compound & symmetry & method & remark & result \\
\hline
Li3IrO3 & P42/mnm & r²SCAN & - & maximum local magnetic moment 0.48 μ_B; net magnetization 0.00 T; energy by which FM order is favored over the best competing order -4 meV per magnetic atom \\
Ni2Mo6N9 & P63/mcm & r²SCAN & - & maximum local magnetic moment 1.38 μ_B; net magnetization 0.00 T; unsigned degree of spin polarisation at E_F 0.00 %; energy by which FM order is favored over the best competing order -95 meV per magnetic atom \\
CuHfVO5 & P-1 & r²SCAN & - & maximum local magnetic moment 0.58 μ_B; net magnetization 0.00 T \\
Ba2FeN2 & I4/mmm & r²SCAN & the magnetic order is undecided & maximum local magnetic moment 1.96 μ_B; net magnetization 0.00 T; unsigned degree of spin polarisation at E_F 0.00 %; energy by which FM order is favored over the best competing order -2.4 meV per magnetic atom \\
MnCr2VTe6 & P-31c & r²SCAN & - & maximum local magnetic moment 4.13 μ_B; net magnetization 0.54 T; unsigned degree of spin polarisation at E_F 88 %; energy by which FM order is favored over the best competing order 56 meV per magnetic atom \\
tetragonal TiScMnO₅ & P4mm, tetragonal & r2SCAN+U & the magnetic order is undecided & maximum local magnetic moment 3.98 μ_B; net magnetization 0.44 T; unsigned degree of spin polarisation at E_F 100 %; energy by which FM order is favored over the best competing order 0.0 meV per magnetic atom \\
tetragonal NiZnGeO₄ & P4₁22, tetragonal & r2SCAN+U & - & maximum local magnetic moment 1.70 μ_B; net magnetization 0.00 T; energy by which FM order is favored over the best competing order -2.7 meV per magnetic atom \\
rhombohedral Y₆B & R3̄, rhombohedral & r²SCAN & - & maximum local magnetic moment 0.14 μ_B; net magnetization 0.00 T; unsigned degree of spin polarisation at E_F 0.00 % \\
monoclinic ZrNiF₇ & P2₁/c, monoclinic & r2SCAN+U+rVV10 & the magnetic order is undecided & maximum local magnetic moment 0.95 μ_B; net magnetization 0.11 T; energy by which FM order is favored over the best competing order 0.0 meV per magnetic atom \\
monoclinic Nb₂Pd₃Ni₃Li₄O₁₆ & Cm, monoclinic & r2SCAN+U & - & maximum local magnetic moment 1.67 μ_B; net magnetization 0.00 T; energy by which FM order is favored over the best competing order -3 meV per magnetic atom \\
triclinic TaRuBiO₇ & P1̄, triclinic & r2SCAN+rVV10 & - & maximum local magnetic moment 1.38 μ_B; net magnetization 0.00 T; energy by which FM order is favored over the best competing order -131.6 meV per magnetic atom \\
triclinic VRhS₄ & P1, triclinic & r2SCAN+rVV10 & the magnetic order is undecided & maximum local magnetic moment 1.78 μ_B; net magnetization 0.12 T; unsigned degree of spin polarisation at E_F 20 %; energy by which FM order is favored over the best competing order 0.0 meV per magnetic atom \\